formula  space group  method  remark  result
TbHoSi2O7  C2  r²SCAN  4f levels left out  energy above the hull (EAH) 2 meV per atom; volumetric mass density 5.71 g/cm3
C16H20INO2  P-1, No. 2  r2SCAN+rVV10  -  electron effective mass 30.00 m₀
Cu2CdMnS4  I-42m, No. 121  r²SCAN  -  Cu 3d PDOS at E_F (states/eV/Cu atom) 0.45; Cd 4d PDOS at E_F (states/eV/Cd atom) 0.011; Mn 3d PDOS at E_F (states/eV/Mn atom) 0.34; S 3p PDOS at E_F (states/eV/S atom) 0.37
MgRh4Zn2In  P4/mmm, No. 123  r²SCAN  -  E_f -0.5 eV atom⁻¹
CoHf6N4  Cmcm, No. 63  r²SCAN  -  V/N 13 Å^3/atom
Sc3Ir3Ge2B  P-62m, No. 189  r²SCAN  -  wavelength of the reflectance dip 440 nm; reflectance at the dip 39 %
Nb12ZnSn3  Pmmm, No. 47  r²SCAN  -  V/N 18 Å^3/atom
La2Pd3PtSi4  P-4m2, No. 115  r²SCAN  -  mean La Bader volume 20.5 Å^3; mean Pd Bader volume 20.0 Å^3; mean Pt Bader volume 22.8 Å^3; mean Si Bader volume 14.9 Å^3
ScTiSn  P4/nmm  r²SCAN  -  maximum spin moment within an atomic sphere 0.81 Bohr magnetons
MgCuGa2  R3m  r²SCAN  -  Cu 3d electron count per atom (filled states) 9.7; centroid of the occupied Cu 3d PDOS (E_F = 0) -3.90 eV; Ga 4s electron count per atom (filled states) 1.3; centroid of the occupied Ga 4s PDOS (E_F = 0) -6.51 eV; Ga 4p electron count per atom (filled states) 2.6; centroid of the occupied Ga 4p PDOS (E_F = 0) -3.52 eV
YRhZn3  P21/m, No. 11  r²SCAN  -  Y 4d PDOS at E_F (states/eV/Y atom) 0.75; Rh 4d PDOS at E_F (states/eV/Rh atom) 0.38; Zn 3d PDOS at E_F (states/eV/Zn atom) 0.009
RhPd5  Cmmm, No. 65  r²SCAN  -  interband part of Im ε(ω) at a photon energy of 0.5 eV 107; interband part of Im ε(ω) at a photon energy of 0.75 eV 77; interband part of Im ε(ω) at a photon energy of 1 eV 49; interband part of Im ε(ω) at a photon energy of 1.25 eV 37; interband part of Im ε(ω) at a photon energy of 1.5 eV 30; interband part of Im ε(ω) at a photon energy of 2 eV 21
Ba5Mn3O12Cl apatite  -  r2SCAN+U shifted to the HSE06 gap  -  direct absorption onset at α = 1 μm⁻¹ 3.61 eV; computed absorption onset energy minus bandgap 0.01 eV; direct absorption onset at α = 10 μm⁻¹ 3.87 eV; direct contribution to the absorption coefficient at 589 nm 0.00 per μm; ideal solar conversion efficiency of a 0.5 micron thick PV cell without phonon-assisted absorption 0.8 %
Li2Mn3TeO8  C2/c, No. 15  HSE06  -  magnitude of the largest Mn magnetic moment within atomic spheres 4.16 Bohr magnetons
CaAg2SiS4  I222, No. 23  r²SCAN  -  mean Ag Bader volume 20.6 Å^3; mean Ca Bader volume 14.7 Å^3; mean Si Bader volume 5.6 Å^3; mean S Bader volume 27.1 Å^3
Rb2KPaO4  P2/m, No. 10  r²SCAN  -  effective hole mass 12° away from the [10−1] direction 1.4 m₀; b-axis hole effective mass 5.5 m₀; effective hole mass 14° away from the [101] direction 7.8 m₀
Sr3B2N4  P212121, No. 19  r²SCAN  -  computed energy band gap 3.3 eV
Ti2VGa  P4/mmm, No. 123  r2SCAN + SOC  -  orbital magnetic moment of vanadium with spins along c -0.019 Bohr magnetons; local orbital moment on V for spin quantisation along the a axis -0.018 Bohr magnetons
WIr2Pt4  C2/m, No. 12  r²SCAN  -  interband part of Im ε(ω) at a photon energy of 0.5 eV 158; interband part of Im ε(ω) at a photon energy of 0.75 eV 100; interband part of Im ε(ω) at a photon energy of 1 eV 75; interband part of Im ε(ω) at a photon energy of 1.25 eV 56; interband part of Im ε(ω) at a photon energy of 1.5 eV 43; interband part of Im ε(ω) at a photon energy of 2 eV 38
Cs2PaW3O12  R-3m  r²SCAN  -  hyperbolic bandwidth 0.01 eV; absorptive part ε_2 of the interband dielectric function averaged from 800 to 2500 nm 0.18
CoNi2Al3  P4/mmm, No. 123  r²SCAN  -  real part of the dielectric constant at a wavelength of 633 nm 0.08; imaginary part of the dielectric function at 633 nm 8.7
Ag2Mg(SeO3)2  C2/m, No. 12  r²SCAN  -  Ag 4d electron count per atom (filled states) 9.9; silver 4d band centre (filled states only, valence band top at zero) -1.98 eV; Se 4p electron count per atom (filled states) 2.2; selenium 4p band centre (filled states only, valence band top at zero) -5.41 eV; O 2p electron count per atom (filled states) 5.0; oxygen 2p band centre (filled states only, valence band top at zero) -3.23 eV
RbAl(NH2)4  P4/n, No. 85  r2SCAN+rVV10  -  average QTAIM charge of Rb 0.85 e; average QTAIM charge of Al 2.51 e; average QTAIM charge of N -1.58 e; average QTAIM charge of H 0.37 e
C2H6O6P2Pu  P21/c  r2SCAN+rVV10  -  minimum hydrogen–carbon bond distance d_min 1.09 Å; minimum phosphorus–oxygen bond distance d_min 1.53 Å; minimum plutonium–oxygen bond distance d_min 2.20 Å